First-principles data

β-ZrF₄ (100) surface, reaction Zr* + 4 F* + 2 Al(CH3)3(g) → Zr vacancy + ZrF2(CH3)2(g) + 2 AlF(CH3)2(g) at a top Zr atom (originally bonded to 6 F), 1.54 nm² supercell / HSE06-D3(BJ)//r2SCAN+rVV10 (remark: r2SCAN+rVV10 missed its lab check on which materials etch) / overall reaction energy per atom removed: 3.64 eV
α-AlF₃, (112̄0) surface, reaction Al* + 3 F* + 2 Hacac(g) → Al vacancy + AlF(acac)2(g) + 2 HF(g) at a top Al atom (originally bonded to 5 F), 1.39 nm² supercell / rev-vdW-DF2//r2SCAN+rVV10 (remark: r2SCAN+rVV10 missed its lab check on which materials etch) / overall reaction energy per atom removed: 2.66 eV
fluorinated α-Al2O3(0001), with 15.3 F per nm², reaction Al* + 3 F* + 3 CH3OH(g) → Al vacancy + Al(OCH3)3(g) + 3 HF(g) at a top Al atom (originally bonded to 3 O and 3 F), 1.37 nm² cell / RPBE//r2SCAN+rVV10 (remark: r2SCAN+rVV10 missed its lab check on which materials etch) / overall reaction energy per atom removed: 4.11 eV